First-principles data

SevenNet-l3i5 (machine-learned potential) gives LiNiTe2 (space group No. 166) (remark: without LO-TO splitting) a highest Γ-point phonon frequency of 186 cm^-1.
HSE gives fluorite-type PtGa2 (space group No. 225) (remark: without LO-TO splitting) a highest Γ-point phonon frequency of 168 cm^-1.
GGA-PBEsol predicts that lithium bismuthide (Li3Bi) (space group No. 194) (remark: without LO-TO splitting) has a highest Γ-point phonon frequency of 405 cm^-1.
MACE-MPA-0 (machine-learned potential) predicts that PdNi3Si2 (space group P4mm) (remark: without LO-TO splitting) has a highest Γ-point phonon frequency of 435 cm^-1.
r²SCAN predicts that InAu2AsS4 (space group No. 1) (under an applied pressure of 6 GPa) (remark: without LO-TO splitting) has a highest Γ-point phonon frequency of 380 cm^-1.
r²SCAN+D3(BJ) gives BiTeF (space group P3m1) (+1.6% uniaxial strain along [11-20]) (remark: without LO-TO splitting) a highest Γ-point phonon frequency of 178 cm^-1.
HSE predicts that BaYIn2 (space group No. 123) (remark: without LO-TO splitting) has a highest Γ-point phonon frequency of 124 cm^-1.
PET-MAD-S 1.6 (machine-learned potential) gives AlB4N3P2 (space group Imm2) (remark: without LO-TO splitting) a highest Γ-point phonon frequency of 1017 cm^-1.
r²SCAN+D3(BJ) gives RbAlTe2 (space group No. 15) (remark: without LO-TO splitting) a highest Γ-point phonon frequency of 361 cm^-1.
HSE predicts that WMoIrCo (space group No. 47) (remark: doubtful: a missing or small moment may come from starting with too little spin, or none; without LO-TO splitting) has a highest Γ-point phonon frequency of 241 cm^-1.
PET-OMat-S (machine-learned potential) gives In3AlP2As2 (space group No. 160) (remark: without LO-TO splitting) a highest Γ-point phonon frequency of 346 cm^-1.
HSE predicts that CuAt (space group No. 216) (remark: without LO-TO splitting) has a highest Γ-point phonon frequency of 112 cm^-1.